Computed values

Compound, Symmetry, Functional, Remark, Electron effective mass [m_e]
Cs6OSe2, P-3m1, DFT (PBEsol), -, 0.31
Ag2CdTiSe2Te2, Fmm2, hybrid DFT (HSE06), doubtful, 0.83
Al2SeS, P2/m, r2SCAN+D3(BJ), -, 0.44
HfAuIn, F-43m, DFT (PBEsol), -, 0.30